With HSE06 hybrid DFT, we obtain for C on O's site next to Ca on Al's site in α-Al2O3 [R-3c] (charge -1, spin 1, about C1 symmetry, nucleus: Al with 5 O at 1.85 to 1.98 Å and 1 C at 2.08 Å, 2.08 Å from the atom with the most spin) (remark: the isotropic part lacks core polarization) an isotropic ²⁷Al HFCC of 36.7 MHz and a ²⁷Al dipolar hyperfine coupling b (A_∥ = a_iso + 2b) of 6.09 MHz.

Calculations on Ca on Al's site next to Ti on Al's site in wurtzite AlN [P63mc] (charge -1, spin 1/2, about Cs symmetry, nucleus: Al with 4 N at 1.86 to 1.90 Å, 3.15 Å from the atom with the most spin, mean of 2 alike) with HSE06 hybrid DFT (remark: the isotropic part lacks core polarization) yield an isotropic ²⁷Al HFCC of 13.7 MHz and a ²⁷Al dipolar hyperfine coupling b (A_∥ = a_iso + 2b) of 1.02 MHz.